Computed values

According to r2SCAN, Cs2Y2MgZnSe6 [Amm2] has a V/N of 31.2 Å^3/atom.
At the vdW-DF2 level, CaLaZn$_3$In [#156] shows a V/N of 26.3 Å^3/atom.
At the PBEsol level, Cd$_4$Hg$_2$S$_4$TeSe [#1] (+4.5% biaxial strain in the (001) plane) shows a V/N of 28.1 Å^3/atom.
At the PET-OMat-S (machine-learned potential) level, Zr$_4$SnGe [#74] shows a V/N of 21.7 Å^3/atom.